Calculated properties

* Ga$_4$NPAs$_2$ (space group Pmm2), Sb$_{N}$ center, sublattice concentration 1/4: HSE06 ΔE$_{sub}$ -0.50 eV
* SrCd$_2$Ge$_2$ (space group I4/mmm), Ga$_{Ge}$ center, sublattice concentration 1/10: HSE06 ΔE$_{sub}$ -0.38 eV
* La$_2$Ni$_2$GeAs (space group P-6m2), In$_{Ge}$ center, sublattice concentration 1/4: PBEsol ΔE$_{sub}$ 1.49 eV
* Mg$_3$Cd$_3$SSe$_5$ (space group Cm), Bi$_{Mg}$ center (site 2 of 3), sublattice concentration 1/9: HSE06 (remark: doubtful: it includes the strain energy of another functional's geometry) ΔE$_{sub}$ 3.78 eV
* Ti$_3$Mn$_8$Ga (space group P3m1), Zr$_{Ti}$ center (next to 12 Mn and 4 Ti), sublattice concentration 1/9: r2SCAN+rVV10+SOC ΔE$_{sub}$ 0.53 eV
* Pd$_{12}$CuSn$_3$ (space group P4/mmm), Ga$_{Sn}$ center (site 1 of 2), sublattice concentration 1/6: HSE06 ΔE$_{sub}$ 0.32 eV
* Sr$_3$Fe$_2$CoO$_9$ (space group P-3m1), Ta$_{Sr}$ center (site 1 of 2), sublattice concentration 1/9: r2SCAN (remark: doubtful) ΔE$_{sub}$ 1.47 eV
* BaCaCdAs$_2$ (space group Cmc2$_1$), La$_{Ba}$ center, sublattice concentration 1/6: vdW-DF-C09 (remark: doubtful: it includes the strain energy of another functional's geometry) ΔE$_{sub}$ 0.74 eV
* Cu$_3$AsSe$_4$ (space group I-42m), Ru$_{Cu}$ center (site 2 of 2), sublattice concentration 1/12: PET-MAD-S 1.6 (machine-learned potential) ΔE$_{sub}$ 0.92 eV
* YIrZn (space group Cmcm), Pt substituting for Ir, 1 in 12: r2SCAN ΔE$_{sub}$ -0.92 eV
* PtTe$_2$ (space group P-3m1), In$_{Pt}$ center, sublattice concentration 1/9: LDA (remark: doubtful: it includes the strain energy of another functional's geometry) ΔE$_{sub}$ 1.72 eV
* Pt4SSe5Te2 (space group P3m1), As substituting for Se (site 1 of 5), 1 in 15: HSE06 (remark: doubtful: it includes the strain energy of another functional's geometry) ΔE$_{sub}$ 0.08 eV
* Ag$_2$Cu (space group P3m1), Pt$_{Ag}$ center (site 6 of 6), sublattice concentration 1/24: HSE06 ΔE$_{sub}$ -0.48 eV
* YPdAl$_5$ (space group P4/mmm), In$_{Pd}$ center, sublattice concentration 1/4: r2SCAN ΔE$_{sub}$ 4.09 eV
* NbFeNiGa (space group I-4m2), Pt substituting for Fe, 1 in 8: r2SCAN ΔE$_{sub}$ -1.12 eV
* TaNbGe (space group Pnma), As$_{Ge}$ center, sublattice concentration 1/8: MACE-MPA-0 (machine-learned potential) ΔE$_{sub}$ -0.24 eV
* Mg$_2$SiO$_4$ (space group Fd-3m), Rh$_{Mg}$ center, sublattice concentration 1/8: r2SCAN+D3(BJ)-ATM ΔE$_{sub}$ 6.02 eV
* BaAuAl$_2$Ge (space group I4mm), As$_{Ge}$ center, sublattice concentration 1/5: PBEsol ΔE$_{sub}$ -0.35 eV
* WMoTe$_4$, Ta$_{W}$ center in a sheet, sublattice concentration 1/6: PET-OMat-S (machine-learned potential) ΔE$_{sub}$ -0.88 eV
* K$_3$AuSn$_4$ (space group Pmmn), Sb$_{Sn}$ center (site 2 of 2), sublattice concentration 1/16: rVV10 (remark: doubtful: it includes the strain energy of another functional's geometry) ΔE$_{sub}$ 0.06 eV
* Ba$_2$IrO$_4$ (space group I4/mmm), Lu$_{Ba}$ center, sublattice concentration 1/10: PBEsol ΔE$_{sub}$ -0.93 eV
* Ga$_7$AlP$_2$As$_6$ (space group R3m), Ge$_{Ga}$ center (site 6 of 7), sublattice concentration 1/21: PBEsol+D3(BJ) (remark: doubtful: it includes the strain energy of another functional's geometry) ΔE$_{sub}$ 1.39 eV
* PbO$_2$ (space group Pnma), H$_{O}$ center (4-fold site), sublattice concentration 1/16: SevenNet-l3i5 (machine-learned potential) ΔE$_{sub}$ 1.70 eV
* PdSe$_6$Br$_2$ (space group P-1), Te$_{Br}$ center, sublattice concentration 1/6: rVV10 ΔE$_{sub}$ 1.08 eV